Simulation summary

1. the reaction SiCl2CH3* → CH3* + SiCl2* on Si-terminated Mo3Si(110): r²SCAN+rVV10//rev-vdW-DF2 (remark: not checked against measurements) reaction energy (each species adsorbed separately) 0.26 eV
2. the reaction Al(N(CH3)2)(Cp)* → Al(N(CH3)2)* + (Cp)* on Al/Ir-terminated IrAl(110): rev-vdW-DF2 (remark: this method puts whole depositions too far uphill) reaction energy (each species adsorbed separately) 0.06 eV
3. disordered RuO2 layer on Ru(0001), with 3.8 OH per nm² (a model of ruthenium's native oxide), reaction O-H* + HfCl4 → O-HfCl3* + HCl, slab cell with a surface area of 1.57 nm²: optB88-vdW//r²SCAN+rVV10 (remark: not checked against measurements; its electronic state is in doubt; one patch of a glass that a learned potential made) reaction energy (from the separated reactants to the adsorbed products) -0.93 eV, reaction energy (from the separated reactants to the separated products) -0.48 eV, desorption energy of the gaseous product 0.45 eV
4. surface reaction SiH3OH_ads → SiH3_ads + OH_ads over Mo(110): r²SCAN+rVV10//rev-vdW-DF2 (remark: not checked against measurements) reaction energy (each species adsorbed separately) -0.31 eV
5. W (110), bare, reaction Hf(MeCp)2Me(OMe) → Hf(MeCp)2(OMe)* + Me* (Hf(MeCp)2Me(OMe) = methoxo(methyl)bis(methylcyclopentadienyl)hafnium) at a full inhibitor layer of butanal (bound by butanal → C4H7O* + ½ H2; 4.0 per nm²), less one molecule per cell,, slab cell with a surface area of 1.48 nm²: optB88-vdW//r²SCAN+rVV10 (remark: not checked against measurements; the inhibitors move aside, over an unknown barrier) reaction energy (from the separated reactants to the adsorbed products) 1.60 eV
6. CH3NC* + O* → CH2NC* + OH* step on the (111) surface of Cu: optB88-vdW//rev-vdW-DF2 (remark: not checked against measurements) reaction energy (each species adsorbed separately) 0.27 eV
7. vitreous As2Se3, reaction As-Se + H2O → As-OH + H-Se of one molecule with one As-Se bond, one site chosen for a low-lying TS, d(As–Se) = 2.52 Å, ∠As–Se–As = 87°, 3 Se on the attacked As, 2 As on the leaving Se: r²SCAN on r²SCAN+rVV10 geometries (remark: the same calculation in r2SCAN+rVV10 missed its lab check on reaction energies; a learned potential made the glass; includes a lasting rearrangement of the glass) reaction energy (from the free gas and the empty glass, negative if favourable) 0.41 eV
8. Si(100)-(2×1):Br with one Br on each dimer atom, etch step (*Si)2SiBr2 + Br(g) → (*Si)SiBr3 + *Si• (Br• breaking the Si-Si back bond; once the site has reacted with 1 Br2), A = 1.18 nm² per surface cell: HSE06-D3(BJ)//r²SCAN+rVV10 (remark: not checked against measurements; includes the strain of a crowded layer; one ligand starts as a bridge to another atom; other bonds change too; without the halogen atom's spin-orbit coupling) reaction energy (from the separated reactants to the product) -0.64 eV
9. the reaction TaNF4* → TaNF3* + F* on N-terminated ε-TaN(10-11): rev-vdW-DF2 (remark: this method puts whole depositions too far uphill) reaction energy (each species adsorbed separately) -1.05 eV
10. H transfer from adsorbed CpH to the Si-terminated NiSi2(111) surface to leave adsorbed Cp: RPBE//rev-vdW-DF2 (remark: not checked against measurements) reaction energy (each species adsorbed separately) 0.25 eV
11. non-crystalline HfO2 with 6.7 surface OH groups per square nanometer, reaction OH* + HexSH → C6H13S* + H2O (HexSH = hexanethiol), slab cell with a surface area of 1.19 nm²: r²SCAN+rVV10 (remark: not checked against measurements; one patch of a glass that a learned potential made) reaction energy (from the separated reactants to the adsorbed products) -1.24 eV, reaction energy (from the separated reactants to the separated products) -0.37 eV, desorption energy of the gaseous product 0.87 eV
12. methylated a-SiO2 representing SiOCH, with surface densities of 2.8 nm⁻² for Si-CH3 and 1.4 nm⁻² for OH, reaction MeSO3H → O3SMe* + H* (by O-H scission, opening one of the surface's Si-O bonds; MeSO3H = methanesulfonic acid), slab cell with a surface area of 1.45 nm²: ωB97M-V//r²SCAN+rVV10 (remark: not checked against measurements; one patch of a glass that a learned potential made; the slab may have a lower form) reaction energy (from the separated reactants to the adsorbed products) 0.33 eV
13. non-crystalline Al2O3 with 7.2 surface OH groups per square nanometer, reaction O-[C3H7Cl2Si]* + MoCl5 → O-MoCl4* + [C3H7Cl2Si]Cl at a full inhibitor layer of trichloro(propyl)silane (bound by Si(nPr)Cl3 + H* → SiC3H7Cl2* + HCl; 2.7 per nm²), less one molecule per cell,, slab cell with a surface area of 1.11 nm²: rev-vdW-DF2//r²SCAN+rVV10 (remark: not checked against measurements; one patch of a glass that a learned potential made; the slab has a lower form) reaction energy (from the separated reactants to the adsorbed products) -0.46 eV, reaction energy (from the separated reactants to the separated products) -0.23 eV
14. reaction SiClOH* → OH* + SiCl* on Mo/Si-terminated tetragonal MoSi2(110): r²SCAN+rVV10//rev-vdW-DF2 (remark: not checked against measurements) reaction energy (each species adsorbed separately) 0.08 eV
15. SiH2Cl(ads) → SiHCl(ads) + H(ads) on Si-terminated RhSi(011) (MnP type, axes b < a < c): optB88-vdW//rev-vdW-DF2 (remark: not checked against measurements) reaction energy (each species adsorbed separately) -0.13 eV
16. loss of one Cl atom from adsorbed Al(CH3)2Cl2 to the surface, forming Al(CH3)2Cl* and Cl*, on Al-terminated Al3Ti(110): RPBE//rev-vdW-DF2 (remark: this method puts whole depositions too far uphill; an adsorbate has partly split) reaction energy (each species adsorbed separately) 0.37 eV
17. cyclo[CH(O)CHCHCHCHCH]* + O* → cyclo[CCHCH(O)CHCHCH]* + OH* on Ru(10-15): r²SCAN+rVV10//rev-vdW-DF2 (remark: not checked against measurements) reaction energy (each species adsorbed separately) 0.37 eV
18. non-crystalline Ta2O5 with 4.7 surface OH groups per square nanometer, reaction [C6H6N]* + MoO2Cl2 → Cl* + [C6H6N]MoO2Cl at a full inhibitor layer of aniline (bound by aniline + OH* → C6H6N* + H2O; 3.9 per nm²), less one molecule per cell,, slab cell with a surface area of 1.27 nm²: optB88-vdW//r²SCAN+rVV10 (remark: not checked against measurements; in the adsorbed product the ligand only bridges to the surface; one patch of a glass that a learned potential made; the slab has a lower form) reaction energy (from the separated reactants to the adsorbed products) -0.56 eV
19. hydrogenated amorphous silicon carbide (a-SiC:H, 42 at.% H, Si40C44H60 cell), reaction Si-H + H2 → Si-H + H2 of one molecule with one Si-H bond, attack at Si bearing 1 H and 3 C, leaving H attached to 1 Si, one 1.5 Å bond chosen as representative: r²SCAN+rVV10 (remark: this method missed its lab check on reaction energies; the glass is a bond-switching model; an exchange, so it measures only a rearrangement of the glass) reaction energy (from the free gas and the empty glass, with the by-product removed to the gas, negative if favourable) 0.00 eV
20. otherwise H-covered 4H-SiC(0001), reaction BH2* → BH* + H* (decomposition of an adsorbed fragment; the group's H moves to a surface Si atom that is two bonds from its site) at two neighbouring top atoms (Si-BH2 and bare Si), 0.98 nm² cell: RPBE//r²SCAN+rVV10 (remark: not checked against measurements) reaction energy 0.57 eV
21. the reaction Zn(C2H5)* → Zn* + C2H5* on Ni(111): optB88-vdW//rev-vdW-DF2 (remark: this method puts whole depositions too far uphill) reaction energy (each species adsorbed separately) 0.12 eV
22. a-Si3N4 slab terminated by NH2 (4.3 nm⁻²) and NH (4.3 nm⁻²), reaction N-H* + Hf(NEtMe)4 → N-Hf(NEtMe)3* + HNEtMe (Hf(NEtMe)4 = tetrakis(ethylmethylamido)hafnium), slab cell with a surface area of 2.33 nm²: ωB97M-V//r²SCAN+rVV10 (remark: not checked against measurements; its edge-sharing tetrahedra may be unusually reactive; one patch of a glass that a learned potential made; the slab has a lower form) reaction energy (from the separated reactants to the adsorbed products) -1.47 eV, reaction energy (from the separated reactants to the separated products) -0.81 eV, reaction energy (from the separated reactants to the separated products, with the surface annealed) -1.11 eV, desorption energy of the gaseous product 0.66 eV
23. H-passivated Si0.75Ge0.25(001)-(2×1) strained to the Si lattice constant (−1.0%), reaction H* + H* → H2(g) (recombinative desorption) at neighbouring atoms of two dimers in one row (Ge-H and Ge-H), lateral cell area of 2.36 nm²: rev-vdW-DF2//r²SCAN+rVV10 (remark: not checked against measurements; one random arrangement of the alloy) reaction energy (to the separated products) 1.54 eV
24. the reaction CNH* → CN* + H* on Al-terminated γ-TiAl(110): r²SCAN+rVV10//rev-vdW-DF2 (remark: not checked against measurements; the slab's lower magnetic state isn't used) reaction energy (each species adsorbed separately) -0.33 eV
25. vitreous HfSiO4, reaction Hf-O + H2O → Hf-OH + H-O of one molecule with one Hf-O bond, cleavage of one 2.01 Å bond chosen for a low-lying transition state, between an attacked Hf bonded to 6 O and a leaving O bonded to 1 Si and 1 Hf with a bond angle of 103°: r²SCAN+rVV10 (remark: this method missed its lab check on reaction energies; a learned potential made the glass; other bonds change too; the search is unsure in glasses with a metal; the attacked bond doesn't fully break) reaction energy (from the free gas and the empty glass, negative if favourable) -1.49 eV
26. Al(CH3)2ClI* → Al(CH3)ClI* + CH3* on Al-terminated θ-CuAl2(001): rev-vdW-DF2 (remark: this method puts whole depositions too far uphill) reaction energy (each species adsorbed separately) -0.27 eV
27. Al(C2H5)(a) → Al(a) + C2H5(a) on the (110) face of NiAl exposing both Al and Ni: rev-vdW-DF2 (remark: this method puts whole depositions too far uphill) reaction energy (each species adsorbed separately) 1.25 eV
28. (3 NH2 + 1 NH3) per 4 top Al atoms on AlN(0001), reaction N-H* + SiMe3(NMe2) → N-SiMe3* + HNMe2 (SiMe3(NMe2) = (dimethylamino)trimethylsilane), slab cell with a surface area of 1.00 nm²: r²SCAN+rVV10 (remark: not checked against measurements; the polar slab has an unscreened field) reaction energy (from the separated reactants to the adsorbed products) 0.20 eV, reaction energy (from the separated reactants to the separated products) 0.66 eV, desorption energy of the gaseous product 0.46 eV
29. loss of one I atom from adsorbed SiICH2CHCH2 to the surface, forming SiCH2CHCH2* and I*, on Si-terminated CoSi2(111): rev-vdW-DF2 (remark: not checked against measurements) reaction energy (each species adsorbed separately) -0.23 eV
30. reaction CH3CH* → CH2CH* + H* on Si-terminated ZrSi2(021) (axes c < a < b): rev-vdW-DF2 (remark: not checked against measurements) reaction energy (each species adsorbed separately) -0.39 eV
31. reaction Ti(N(CH3)2)2(NH2)Cl* → Ti(N(CH3)2)2(HCl)(NH)* on N/Ti-terminated TiN(100): rev-vdW-DF2 (remark: this method puts whole depositions too far uphill) reaction energy (each species adsorbed separately) 2.49 eV
32. Sc(CH3NCH2)(a) → Sc(a) + CH3NCH2(a) on the Al3Sc(111) surface terminated by both Al and Sc: rev-vdW-DF2 (remark: this method puts whole depositions too far uphill) reaction energy (each species adsorbed separately) 0.44 eV